Computed values

| crystal | space group | case | method | remark | result |
|---|---|---|---|---|---|
| amorphous multicomponent oxide with In, Ga and Zn cations in a mole ratio of 3:1:2 | - | O atom (bonded to 2 In and 2 Zn at 1.93 to 2.19 Å), defect-free, quenched sample 2 | r2SCAN with semicore states | such values missed their lab check; a learned potential made the glass | oxygen-17 quadrupolar coupling C_Q -2.10 MHz |
| amorphous TiO2 surface with an OH density of 4.1 nm⁻² | - | reaction MoCl5 → MoCl4* + Cl* at a full inhibitor layer of (dimethylamino)trimethylsilane (bound by SiMe3(NMe2) + H* → SiC3H9* + C2H7N; 3.4 per nm²), less one molecule per cell,, 1.46 nm² cell, gas at 10 Pa | transition-state theory on rev-vdW-DF2//r2SCAN+rVV10 | not checked against measurements; a product has no bond to the surface, and might desorb; from a constrained structure, not a true saddle; one patch of a glass that a learned potential made; the product can fall back, so it assumes a further step that takes 1 s; with estimated vibrations | log10(net TOF / s⁻¹) at 250 °C, without competing reactions -4.6; log10(net TOF / s⁻¹) at 400 °C, without competing reactions -6.7; log10(net TOF / s⁻¹) at 550 °C, without competing reactions -8.0 |
| Si(100)-(2×1) with two H atoms per dimer, one at each end | - | F atom (bonded to Si of the surface; one of 2 alike) of reacted NF3 (split into FN (on Si) and 2 × F (on Si)), coverage 0.85 per nm² | r2SCAN+rVV10 | other products may be lower | F–Si(surf) bond length 1.59 Å; height h above the top non-H atom of the adsorbate-free slab 2.5 Å |
| HF2⁻ attack on cluster-modeled low-k organosilicate (SiF3-CH3) in water with Si-C bond rupture | - | 1 further explicit water, etchant at 1 mol/L, an alternative to the lowest path found, associative path | PBE0-D3(BJ)/SMD//B3LYP-D4 | this method missed its lab check; with so few waters the separated reactants lie too high, so the etchant seems too reactive | activation free energy at 25 °C (largest rise from the reactants or any earlier minimum) 131.6 kJ/mol |
| one Zr atom on a free-standing 1H-MoS2 sheet missing one complete MoS_6 trigonal prism | - | at the transition state for passing through | r2SCAN+rVV10 | the saddle is unconfirmed | normal distance to the central plane of the 2D layer 0.17 Å; Q_B(Zr) 1.18 e; Hirshfeld magnetic moment of Zr 0.15 μ_B; total spin magnetic moment 2 μ_B; shortest Zr-Mo distance 2.99 Å; sheet distortion energy (E_dist) 0.26 eV |
| Hf0.5Zr0.5O2 + 6.25 at.% Gd (cation basis), orthorhombic Pbca, antipolar, with 1.56% of O sites empty to balance the dopant charge | - | clamped to the polar phase's (111) plane at +2% biaxial strain, in its own lowest orientation, one quasi-random Hf15Zr15Gd2O63 cell | HSE06 on r2SCAN+rVV10 geometries | not checked against measurements; 4f levels left out | computed energy gap (counting any defect levels) 5.17 eV |
| hydroxylated monoclinic HfO2(-111), with 2.3 terminal OH and 2.3 bridging OH per nm² | - | surface Hf atom (bonded to 6 O, and to Cl of the adsorbate; 1.6 Å below the adsorbate-free surface's top heavy atom; one of 2 alike) beside intact adsorbed TaCl5, coverage 0.76 per nm² | HSE06 ΔSCF on r2SCAN+rVV10 geometries | its lab check passed, but had no case like this; its calibration, in a metal, may not carry over; a bond of the surface opens; less sure for a transition metal in a compound | Hf 4f7/2 binding energy (referenced to the vacuum level of the adsorbate-free surface, calibrated to one measured line) 21.54 eV |
| the reaction Ru(dmbd)* + O* → Ru* + CH3C(CH2)C(CH3)CH2O* on Ru(10-15) | - | dmbd: 2,3-dimethylbutadiene | optB88-vdW//rev-vdW-DF2 | this method puts whole depositions too far uphill | reaction energy with each species adsorbed separately 0.98 eV |
| reaction [In(NH3)2(H2O)4]³⁺ + NH3 ⇌ [In(NH3)3(H2O)3]³⁺ + H2O in aqueous solution | - | - | DLPNO-CCSD(T)/CBS//B3LYP-D4 plus ωB97M-V/SMD solvation with no outer waters | the same calculation in ωB97M-V/SMD missed its lab check; the method's mean absolute error on like measurements is 9.5 log units | lg K for complex formation at 25 °C 7.1 |
| diamond-cubic Ge | Fd-3m, No. 227 | substitutional phosphorus, in its lowest form at each charge | r2SCAN meta-GGA | - | trace of the relaxation volume tensor for q = +1, E_F at the VBM -2.9 Å³; relaxation volume in charge state +1 with the Fermi level at the conduction band minimum 4.5 Å³; formation energy shift per percent of tensile biaxial (001) strain, q = +1, at E_F = E_V 17 meV/%; strain derivative of the defect formation energy under uniaxial tension along [110], charge state +1, Fermi level at the VBM 8 meV/% |
| substrate-free HfO2 film 6 cation layers thick, cut parallel to the (101) plane of the tetragonal P42/nmc crystal | - | indexed on a 3.6 × 3.6 × 5.2 Å cell, bare, doped with 1 Ba for Hf and 1 O vacancy per 45 Å² cell, dopants in the second cation layer | r2SCAN on r2SCAN+rVV10 geometries | the same calculation in r2SCAN+rVV10 missed its lab check; the doped film is only metastable; includes the doped film's leaving its phase with the dopants in the middle | segregation energy from the film's middle (negative if favorable) 0.051 eV per Ba |
| gas-phase dissociation InMe2(OAc) → InMe(OAc) + CH3 | - | - | r2SCAN-D4//ωB97X-D3(BJ) | not checked against measurements | bond dissociation energy at 0 K 2.49 eV |
| amorphous InGaZnO4 (cooled at 270 K/ps) | - | O atom (bonded to 1 In, 1 Ga and 1 Zn at 1.86 to 2.22 Å), defect-free, quenched sample 7 | r2SCAN with semicore states | such values missed their lab check; a learned potential made the glass | oxygen-17 quadrupolar coupling C_Q 3.93 MHz |
| HfSiO4 | I41/amd | interstitial K, in the growth that favours it most, with chemical potentials relative to the elements of -1.13 eV for K | r2SCAN with HSE06 band edges | a lower state may be missing; not checked against measurements | formation energy in the +1 charge state with the Fermi level at the valence band maximum 2.73 eV; formation energy ΔE_f with the Fermi level at the center of the bandgap 6.36 eV |
| third intermediate in the aqueous oxidation of the Ge-Sn bond of GeF3-SnH3 (a cluster model of GeSn) by H2O2 | - | 3 further explicit waters, etchant at 1 mol/L, multistep oxidation; at this point: with the bond broken and nothing in its place | ωB97M-V/SMD//B3LYP-D4 | - | IAO charge on the central Ge atom 1.01 e; intrinsic atomic orbital (IAO) charge of the departing tin 1.10 e |
| shorted PbTiO3-based FeCAP (P4mm phase, (001) orientation) with Pt(001) electrodes | - | 17 cation planes thick, ending in TiO2, at -3% biaxial strain, fcc Pt strained to fit the film, abrupt single-domain model | PBEsol on r2SCAN+rVV10 geometries | the same calculation in HSE06 missed its lab check | electron barrier Φ_e at the interface with negative bound polarization charge 1.13 eV; φ_Bn at the interface where P points from the film into the electrode 1.36 eV; depth of the valence-band maximum below the electrode Fermi level (P away from the interface) 0.63 eV; hole barrier Φ_h at the interface with positive bound polarization charge 0.40 eV |